MgHgAl4O8 (space group F-43m) by GGA-PBEsol -> static relative permittivity 9.8